Computed values

Task: estimate the rev-vdW-DF2 result for the reaction Rh(C2H4)2(acac)* → Rh(C2H4)2* + acac* on Rh(211) precovered with 7.3 CO per nm² (1.78 nm² cell, acac: acetylacetonate) (remark: the barrier may be far too high, as the path may not begin at the reactant's lowest pose; a lower path may have been missed).
Answer: transition-state Rh–O bond length for the bond being broken 2.61 Å, magnitude of the TS imaginary frequency with the slab atoms held fixed 67 cm⁻¹, Bader charge on the adsorbate in the transition state (net) 0.18 e and zero-point energy contribution to the forward activation barrier -0.05 eV